Calculated properties

| crystal | space group | case | method | remark | electron work function [eV] |
|---|---|---|---|---|---|
| nickel monosilicide | - | film with its surfaces parallel to the (001) planes, roughly 11 Å in thickness, outermost Ni sites occupied by Pt | r2SCAN meta-GGA | - | 4.68 |
| Pd5Se | C2/m | (0 1 0) surface plane, thickness t = 8.7 Å | HISS | - | 5.12 |
| SnInCu6 | P-6m2 | (11-20) surface plane, thickness t = 5.4 Å | HSE06 hybrid DFT | - | 4.37 |
| ZrNi5B2 | Immm | (010) surface, 15.2 Å film | r2SCAN meta-GGA | - | 4.09 |
| Sc6PAs5 | C2/m | (010) surface, 17.1 Å film | SG4 | - | 4.14 |
| Sn2Ag4Ba3 | C2/m | (0 1 0) surface plane, thickness t = 4.8 Å | r2SCAN meta-GGA | - | 2.68 |
| AlY3 | Pm-3m | (1 1 1) surface plane, thickness t = 5.4 Å | DFT (PBEsol) | - | 3.48 |
| VPdTe4 | - | Bi substituting for V in a sheet, 1 in 6 | DFT (PBEsol) | - | 4.64 |
| ordered Zr0.25Ti0.75N | I4/mmm | (1 0 0) surface plane, thickness t = 10.8 Å | r2SCAN meta-GGA | - | 2.50 |
| Cu4Ni3 | C2/m | (1 0 0) surface plane, thickness t = 5.4 Å | r2SCAN+rVV10 | - | 4.57 |
| NiFeHf6 | I4/mmm | (1 0 0) surface plane, thickness t = 11.2 Å | vdW-DF3-opt1 | - | 4.05 |
| Pd7Sc3 | C2/m | (1 0 0) surface plane, thickness t = 7.0 Å | HSE06 hybrid DFT | - | 3.66 |
| Rh2CaSi2 | I4/mmm | (1 0 0) surface plane, thickness t = 6.1 Å | r2SCAN+SOC | - | 4.26 |
| Fe2YGeP | I4mm | (1 0 0) surface plane, thickness t = 5.8 Å | HSE06 hybrid DFT | doubtful | 3.85 |
| SnNi2Ti2 | P42/mnm | (1 0 0) surface plane, thickness t = 13.5 Å | HISS | - | 3.72 |
| CaScCu2Ga2 | P-3m1 | (11-20) surface, 6.4 Å film | HSE06 hybrid DFT | - | 4.00 |
| CrPdP | P-62m | (10-10) surface, 10.9 Å film | HISS | - | 4.46 |
| Ga3ZnLa | P21/m | (0 0 1) surface plane, thickness t = 17.1 Å | HISS | - | 4.56 |
| HfMoGe | Pnma | (001) surface, 16.5 Å film | r2SCAN meta-GGA | - | 4.35 |
| Al8Cu | - | film with its surfaces parallel to the (100) planes, thickness ≈ 8 Å, indexed as {110} in the underlying cubic cell, Ti substituted for the outermost Al | HSE06 hybrid DFT | - | 3.53 |
| Z-phase TaCrN | P4/nmm | (100) surface, 4.5 Å film | TM | doubtful | 4.22 |
| Rh5HfY4 | P4/mmm | (1 1 0) surface plane, thickness t = 4.7 Å | r2SCAN meta-GGA | - | 3.39 |
| SnAg5 | - | film with its surfaces parallel to the (010) planes, thickness ≈ 9 Å, indexed as {110} in the underlying cubic cell, Au substituted for the outermost Ag | r2SCAN meta-GGA | - | 4.68 |
| Pt2FeTa | I4/mmm | (1 0 0) surface plane, thickness t = 3.8 Å | HSE06 hybrid DFT | - | 4.82 |
| TeAsCl | P63mc | 2D form, 5-layer slab | rVV10 | doubtful | 7.31 |
| AgCo3Nb2 | Ama2 | (0 1 0) surface plane, thickness t = 8.3 Å | DFT (PBEsol) | - | 4.14 |
| AlGa2Ni2 | P-3m1 | (11-20) surface plane, thickness t = 6.0 Å | DFT-LDA | - | 4.95 |
| VFeGa | - | (110) film, about 10 Å thick | r2SCAN meta-GGA | - | 4.71 |
| InBa2Te4 | P21/m | (0 0 1) surface plane, thickness t = 9.3 Å | SCAN+rVV10 | doubtful | 3.19 |
| copper dibromide | C2/m | 2D form, 2-layer slab | r2SCAN+rVV10 | - | 6.22 |
| SnNbTi2 | Ama2 | (1 1 0) surface plane, thickness t = 8.5 Å | r2SCAN meta-GGA | - | 3.84 |
| MoCu2Cl6 | R3 | 2D form, layer count 1 | rVV10 | - | 5.86 |